DFT results

1. SnPtTa<sub>4</sub>Te<sub>12</sub> (P-1, triclinic): PET-OMat-S (machine-learned potential) (remark: doubtful: it includes the strain energy of another functional's geometry) ΔE<sub>mix</sub> vs. C2/m PtTa<sub>2</sub>Te<sub>6</sub> and C2/m SnTa<sub>2</sub>Te<sub>6</sub> 4.255 meV/atom